{"compound": "WAl3B8", "space_group": "P6/mmm", "method": "time-dependent r2SCAN", "main EELS peak energy (TDDFT) [eV]": 23.5}
{"compound": "Sr₃W₂O₉ (strontium tungsten oxide)", "space_group": "C2/c", "method": "r2SCAN", "high-frequency dielectric constant ε∞": 4.30, "frequency of the lowest-lying optic mode at the zone centre [cm^-1]": 31, "mean polar phonon frequency [cm^-1]": 85}
{"compound": "ThCl₄ (thorium chloride)", "space_group": "I4₁/amd", "system": "compare: structure", "method": "PBEsol", "PBEsol band gap [eV]": 3.72}
{"compound": "TbBiNb₂O₈ (terbium bismuth niobium oxide)", "space_group": "C2", "method": "r2SCAN", "E_form [eV atom⁻¹]": -2.88}
{"compound": "BaCo₆Ni₆B₆ (barium cobalt nickel boride)", "space_group": "R3̄m", "method": "a learned potential, quasi-harmonic to first order, on a structure that the potential relaxed and DFT didn't", "αL (directional avg., 300 K, ML potential) [ppm/K]": 8.6, "mean linear thermal expansion coefficient from 300 to 1000 K predicted by a machine-learning potential [ppm/K]": 9.9, "thermodynamic Grüneisen parameter at 300 K computed with a machine-learned interatomic potential": 1.44, "αV KT (300 K, ML potential) [MPa/K]": 4.76, "linear thermal expansion coefficient along the a axis at 300 K from a machine-learning potential [ppm/K]": 9.2, "b-axis CTE at 300 K (ML potential) [ppm/K]": 9.2}
{"compound": "NaInF₄ (sodium indium fluoride)", "space_group": "Cmc2₁", "method": "PBE", "V/N [Å^3/atom]": 16.5}
{"compound": "BaCuAu₂Te₃ (barium copper gold telluride)", "space_group": "P2₁/m", "method": "r2SCAN", "net spin moment [μ_B/atom]": 0.00}
{"compound": "Nb5Sb4", "space_group": "I4/m", "method": "r2SCAN", "current spin polarization P (majority minus minority) [%]": 0.0, "lowest Drude plasma frequency in any crystal direction [eV]": 2.53, "max. eigenvalue of the ωp tensor [eV]": 2.98, "ρλ [10⁻¹⁶ Ω m²]": 25.5, "ρ0λ along the optimal transport axis [10⁻¹⁶ Ω m²]": 20.1, "highest ρλ among the transport axes [10⁻¹⁶ Ω m²]": 29.4}
{"compound": "LaRhN (lanthanum rhodium nitride)", "space_group": "P4/mmm", "method": "r2SCAN", "V/N [Å^3/atom]": 18.0}
{"compound": "Ba₂CuHg intermetallic", "space_group": "R3m", "method": "r2SCAN", "E_form [eV atom⁻¹]": -0.25}
{"compound": "Li₄WO₅ (lithium tungsten oxide)", "space_group": "I4", "method": "HSE06", "static relative permittivity": 19.7}
{"compound": "Lu₂CdSe₄ (lutetium cadmium selenide)", "space_group": "Fd3̄m", "method": "r2SCAN", "high-frequency dielectric constant ε∞": 6.53}
{"compound": "HoIn₃ intermetallic", "space_group": "Pm3̄m", "method": "PBEsol, quasi-harmonic to first order", "mean linear CTE (300–1000 K, PBEsol) [ppm/K]": 18.0, "direction-averaged linear CTE at 300 K from PBEsol [ppm/K]": 17.7, "average Grüneisen parameter at 300 K (PBEsol)": 1.92, "isochoric thermal pressure coefficient at 300 K calculated with the PBEsol functional [MPa/K]": 3.35}
{"compound": "CsPd₆B₂ (cesium palladium boride)", "space_group": "P3̄1m", "method": "r2SCAN, from the Fermi surface", "average plasma frequency [eV]": 4.85}
{"compound": "BiAlF₆ (bismuth aluminum fluoride)", "space_group": "Fm3̄m", "method": "HSE06", "calculated smallest direct gap [eV]": 7.37}
{"compound": "MgSO4", "space_group": "I41/amd", "method": "r2SCAN", "high-frequency dielectric constant ε∞": 2.63, "lowest optical phonon frequency [cm^-1]": 105, "top of the phonon spectrum at Γ with the LO–TO correction applied [cm^-1]": 1280, "1/ε∞ − 1/ε_0": 0.275}